Simulation summary

## Y5CN4 in R-3m, neutral native C interstitial (C_{i}), 30-atom simulation cell, with respect to the elemental phases
r2SCAN results
defect formation energy: -1.46 eV

## Pt2NiCu5 in Pmmm, neutral Cu vacancy (site 3 of 4), 32-atom cell, from the pure elements
PBEsol results
defect formation energy: 1.48 eV

## BaHSI in P63mc, neutral S-site vacancy (V_{S}), 32-atom simulation cell, with respect to the elemental phases
PBEsol results
defect formation energy: 2.15 eV

## RhIr2Cr in I4/mmm, neutral Ir-site vacancy (V_{Ir}), 32-atom simulation cell, with respect to the elemental phases
r2SCAN results
defect formation energy: 2.29 eV

## CaLa9Y2 in P4/mmm, neutral Y vacancy, 24-atom cell, from the pure elements
PBEsol results
defect formation energy: 1.59 eV

## Ca2ZnGa6 in C2/m, neutral Ga interstitial, 36-atom cell, from the pure elements
SG4 results
remark: doubtful: it includes the strain energy of another functional's geometry
defect formation energy: 1.24 eV

## ordered In0.625Ga0.375Te in I4/mmm, neutral antisite In on the Te sublattice (In_{Te}) (next to 1 Ga and 5 In), 32-atom simulation cell, with respect to the elemental phases
PBEsol results
defect formation energy: 0.90 eV

## Sn6Cu3Au2Co in P3m1, neutral Cu-site vacancy (V_{Cu}) (next to 1 Au, 1 Cu and 6 Sn), 36-atom simulation cell, with respect to the elemental phases
SevenNet-0 (machine-learned potential) results
defect formation energy: 0.20 eV

## Ga4In4Se5Te3 in Pm, neutral antisite Te on the Se sublattice (Te_{Se}) (site 2 of 5), 32-atom simulation cell, with respect to the elemental phases
PBEsol+D3(BJ) results
remark: doubtful: it includes the strain energy of another functional's geometry
defect formation energy: 0.39 eV

## Bi8Ni3Ca4 in P-4m2, neutral Bi-site vacancy (V_{Bi}) (site 1 of 4), 30-atom simulation cell, with respect to the elemental phases
PBEsol results
remark: doubtful
defect formation energy: 0.92 eV

## Zn2CdO3 in Cc, neutral O-site vacancy (V_{O}) (site 2 of 3), 36-atom simulation cell, with respect to the elemental phases
r²SCAN+rVV10 results
remark: doubtful: it includes the strain energy of another functional's geometry
defect formation energy: 3.72 eV

## In3Y in C2/m, neutral Y-site vacancy (V_{Y}) (site 2 of 2), 36-atom simulation cell, In-rich chemical potentials
PBEsol results
defect formation energy: 0.35 eV